First-principles data

In3GaP4 (space group P-43m) by DFT-PBEsol → hole mass (harmonic mean over directions) 0.146 m_e